DFT results

KAgTe in #129 by HSE06 hybrid DFT => computed E_gap 1.66 eV
KNaTl2Te4 in I422 by HSE06 hybrid DFT => computed E_gap 0.39 eV
ZnAlSbSe in Pmn21 by HSE06 hybrid DFT => computed E_gap 1.53 eV
Ba(OH)F in Pmn21 by HSE06 hybrid DFT => computed E_gap 6.11 eV
Cd2PI in #112 by DD-r2SCANH with spin-orbit coupling => computed E_gap 2.16 eV
Y3CdC in #221 by r2SCAN+rVV10 => computed E_gap 0.00 eV
RbTa(AsO4)2 in P-3m1 by HSE06 hybrid DFT => computed E_gap 5.23 eV
BaSn4Te5 in #87 by HSE06 hybrid DFT => computed E_gap 0.97 eV